Simulation summary

wet-etch cleavage of the Ge–O bond of Ge(GeH$_3$)$_2$(OH)–OGeH$_3$ (Ge native-oxide cluster model) by HF$_2$⁻(aq), associative attack at 1 molar etchant, with 3 more water molecules included explicitly by B3LYP-D4/C-PCM (remark: this method missed its lab check) -> Gibbs energy rise at 25 °C (between the two points that set ωB97M-V's barrier) 42.7 kJ/mol
the aqueous oxidation of the Si-Si bond of Si(OH)3-SiH2F (a cluster model of silicon) by H2O2, 3 further explicit waters, etchant at 1 mol/L, multistep oxidation by B3LYP-D4/C-PCM (remark: this method missed its lab check) -> Gibbs energy rise at 25 °C (between the two points that set ωB97M-V's barrier) 57.9 kJ/mol
the aqueous cleavage of the Si-N bond of Si(OH)3-NHSiH3 (a cluster model of silicon nitride) by H3PO4 with H3O⁺, 3 further explicit waters, etchant at 1 mol/L, its parts already together, associative path by B3LYP-D4/C-PCM (remark: this method missed its lab check; ωB97M-V's Si-N barriers are far below those from measured etch rates) -> Gibbs energy rise at 25 °C (between the two points that set ωB97M-V's barrier) 26.9 kJ/mol
the aqueous oxidation of the Si-Si bond of SiF3-SiH2BH3⁻ (a cluster model of boron-doped silicon) by peracetic acid, 3 further explicit waters, etchant at 1 mol/L, multistep oxidation by B3LYP-D4/C-PCM (remark: this method missed its lab check) -> Gibbs energy rise at 25 °C (between the two points that set ωB97M-V's barrier) 48.9 kJ/mol
Si-H bond scission in SiH$_3$-H by HF$_2$⁻ with NH$_4$⁺ in water, explicit solvation by 3 extra waters, 1 molar etchant in preassociated form, associative channel by B3LYP-D4/C-PCM (remark: this method missed its lab check) -> Gibbs energy rise at 25 °C (between the two points that set ωB97M-V's barrier) 85.1 kJ/mol
aqueous MoO$_2$(OH)-OMoO$_2$OH + F⁻ reaction (Mo–O cleavage, MoO$_3$ cluster model), with 4 extra explicit water molecules and 1 M etchant, route where the new group first attaches to the metal by B3LYP-D4/C-PCM (remark: this method missed its lab check; the metal has fewer neighbors than in many solids, so may react far more easily than its film; the metal may hold too few waters; ωB97M-V's barriers on metals are below measured ones; forms with a further bridge, which can be much lower, were left out) -> Gibbs energy rise at 25 °C (between the two points that set ωB97M-V's barrier) 33.2 kJ/mol
oxidation of the Si-H bond in the SiGe cluster model Si(GeH$_3$)(SiH$_3$)$_2$-H by aqueous peracetic acid, 3 additional explicit water molecules, 1 M etchant, single-step oxidation by B3LYP-D4/C-PCM (remark: this method missed its lab check) -> Gibbs energy rise at 25 °C (between the two points that set ωB97M-V's barrier) 129.7 kJ/mol